DFT results

formula & space group & functional & intrinsic resistivity at 300 K [μΩ-cm] \\
\hline
Ti$_{2}$WNi & Fm$\bar{3}$m & r²SCAN & 14.1 \\